Calculated properties

otherwise clean Si0.25Ge0.75(001)-2×1, band of the bend of SiH bonded to three Ge (2 modes per cell) at the reacting site before the step H* + H* → H2(g) (at neighbouring atoms of two dimers in one row (Si-H and Si-H)), 2.5 nm² cell by GGA-PBEsol => intensity-weighted mean harmonic frequency 573 cm^-1
Cu2Al3 [P-3m1], free-standing 0.41 nm thick (11-20) film, 2 atomic layers, 300 K, current along [1-100] by RPBE on rescaled r2SCAN geometries (remark: not checked against measurements) => ballistic-limit G/W 4.01 G₀/nm, G$_{ballistic}$/A 0.744 ×10¹⁵ S/m², ballistic conductance per unit area relative to bulk 1.20, bulk-normalized conductivity (CRTA, same τ as bulk) 1.03
gallium nitride, $\mathrm{Fe_{Ga}}$-$\mathrm{S_{N}}$, charge 0, spin 2, about Cs symmetry, nucleus: S with 3 Ga at 2.23 to 2.24 Å and 1 Fe at 2.29 Å, part of the defect, 2.29 Å from the atom with the most spin by PBEsol on HSE06 geometries => e²Qq/h of ³³S 4.81 MHz, net unpaired spin inside the atomic Voronoi polyhedron 0.080 electrons
reaction Ni(CH2CHCH2)(Cp)* → Ni(CH2CCH2)(Cp)* + H* on Si-terminated NiSi2(111) precovered with 5.2 CH2CHCH2 per nm², 1.15 nm² cell by harmonic transition-state theory on r2SCAN+rVV10//rev-vdW-DF2 (remark: the same calculation in rev-vdW-DF2 missed its lab check on clean surfaces' barriers; the surface itself rearranges; the layer rearranges into a lower form than its reference; the layer has a lower arrangement that the search missed; counts from the reactant's rearranged layer; the top may be too high, as its layer is in a higher form than the reactant's; the search may have missed a lower arrangement of the layer; may be too fast, as any rise to the separated fragments isn't counted) => log10 of the forward rate constant in s⁻¹ at 200 °C -13.3, log10 of the forward rate constant in s⁻¹ at 300 °C -9.0, log10 of the forward rate constant in s⁻¹ at 400 °C -6.0
amorphous HfO$_{2}$ with a surface OH density of 6.7 nm⁻², surface Hf atom (bonded to 6 O, and to Cl of the adsorbate; 3.1 Å below the adsorbate-free surface's top heavy atom) beside intact adsorbed GeCl4, coverage 0.84 per nm² by r2SCAN on r2SCAN+rVV10 geometries (remark: one small patch, and a learned potential made the glass; at best metastable, as a reacted form is lower) => Bader charge on Hf in the ground state 2.66 e, Q$_{Bader}$ of Hf (final state, incl. core-hole charge) 2.79 e
reaction AlH3(N(CH3)3)* → AlH2(N(CH3)3)* + H* on Al/Sc-terminated Al3Sc(111) precovered with 3.0 (Cp) per nm², 2.03 nm² cell by harmonic transition-state theory on RPBE//rev-vdW-DF2 (remark: the surface itself rearranges; may include a further rebuilding of the surface; no saddle, as the path falls straight to the products; may be too fast, as any rise to the separated fragments isn't counted) => log10 of the forward rate constant in s⁻¹ at 200 °C 12.5, log10 of the forward rate constant in s⁻¹ at 300 °C 12.4, log10 of the forward rate constant in s⁻¹ at 400 °C 12.3, log10 of the unblocked reaction probability per gas-surface encounter at 300 °C (no blocking by the layer) -5.2
zero-bias MIM junction of FE Hf$_{0.5}$Zr$_{0.5}$O$_{2}$(001) (Pca2_1) with W(110) on both sides, 8 cation planes thick, ordered alloy, bcc W strained to fit the film, single domain, polarization counted from cubic fluorite, with Sn in place of all the outermost cations at its top interface, polarized toward the top interface by r2SCAN+rVV10 (remark: not checked against measurements; an interface reacted) => change in electron barrier height at the top interface relative to the stoichiometric interface 0.37 eV
AlMo$_{3}$ [Pm$\bar{3}$n], vacancy-assisted germanium migration, starting from Ge on Mo's site and a vacancy of Mo, whose lowest pair has Ge moved to Al's site by PBEsol on r2SCAN geometries (remark: the same calculation in r2SCAN missed its lab check; an upper bound) => diffusion activation energy at constant vacancy concentration 1.75 eV
alpha-cristobalite SiO$_{2}$ (101) surface carrying 4.9 × 10¹⁴ single silanols/cm², band of the O-H stretch of weakly hydrogen-bonded OH bonded to Si (2 modes per cell) at the reacting site before the step Zn-O-H* + HfCl4 → Zn-O-HfCl3* + HCl (earlier: ZnMe2 binds at O-H and loses Me as CH4, then H2O replaces the grafted group's Me with OH, releasing CH4), 1.6 nm² cell by rev-vdW-DF2 (remark: such values missed their lab check in r2SCAN+rVV10) => intensity-weighted mean harmonic frequency 3534 cm^-1
Si(110), with one F on each top Si atom, etch step (*Si)SiF3 + F2(g) → *SiF + SiF4(g) (F2 breaking the last Si-Si back bond; once the site has reacted with 2 F2), 1.25 nm² cell by HSE06-D3(BJ)//r2SCAN+rVV10 (remark: not checked against measurements; may include the relief of strain in an etched pit) => E(separated products) − E(separated reactants) -8.85 eV
oxygen vacancy close to the interface between amorphous Al$_{2}$O$_{3}$ and ($\bar{2}$01) β-Ga$_{2}$O$_{3}$, 1.1 Å into the β-Ga2O3 from interface 1, at a site bonded to 3 Ga by HISS (remark: one site in one model; a metastable level in HSE06; not converged with the cell's size; the same calculation in HSE06 missed its lab check) => (+2/+1) charge transition level above the VBM of β-Ga$_{2}$O$_{3}$ 3.54 eV
La-doped rutile TiO$_{2}$ with 2 La replacing Ti and 1 O vacancy per 8 formula units, lowest arrangement found, (101) film clamped to the lattice of MoO2, space group P1, the ideal rutile cell's axes by r2SCAN+rVV10 (remark: not checked against measurements; the rutile cell is probably only metastable; the rutile cell is partly reconstructed; for one orientation of the dopants; the film keeps a shear from its dopants' order) => unit-cell dimension a 4.931 Å, lattice constant b 4.862 Å, length of lattice vector c 3.180 Å